1. Al2Cu, film with its surfaces parallel to the (101) planes, t ≈ 10 Å, outermost Cu atoms replaced with Ru: PW91 work function Φ 4.62 eV
2. lutetium tritelluride, free-standing 2D crystal: RPBE work function Φ 4.59 eV